formula	symmetry	method	computed Eg^dir [eV]
trigonal ZnCd3S3Se	#156	DFT (LDA)	0.609
orthorhombic AlKRbF5	#47	DD-RSH-CAM+SOC	13.51